First-principles data

r2SCAN+rVV10 shifted to the HSE06 gap run on BaSrSeF2 (P4mm, #99) finished: onset of direct absorption at 1 per μm = 3.49 eV, computed onset above band gap = 0.03 eV, onset of direct absorption at 10 per μm = 4.36 eV, direct absorption at 589 nm = 0.00 per μm, efficiency of an ideal solar cell 0.5 μm thick by direct absorption = 1.2 %
r2SCAN+U run on CsLi2UBr6 (C2/c, #15) finished: site moments (U) = 2.77 μB
r²SCAN run on Rh4CuIn3 (P4/mmm, #123) finished: nearest neighbours (Rh–Cu) = 2.70 Å, nearest neighbours (Rh–In) = 2.70 Å
r²SCAN run on SrSn4 (Imma, #74) finished: absorption of a small sphere in water (400 to 700 nm) = 11 μm²/μm³, absorption of a small sphere in water (700 to 1350 nm) = 2.6 μm²/μm³
r²SCAN run on CoPt7 (Fm-3m, #225) finished: sizes of spin moments (with spin-orbit coupling, Co) = 2.35 μB, sizes of spin moments (with spin-orbit coupling, Pt) = 0.18 μB, net spin moment (with spin-orbit coupling) = 3.51 μB per formula unit
r2SCAN+U+rVV10 run on CaInVCl6 (P312, #149) finished: site moments (V) = 1.76 μB
r2SCAN+rVV10 run on RaCaMgBi2 (Cmc2_1, #36) finished: formation energy = -0.97 eV/atom
r²SCAN run on Ti5TaIr6 (Immm, #71) finished: permittivity at 633 nm (ε1) = 14, permittivity at 633 nm (ε2) = 32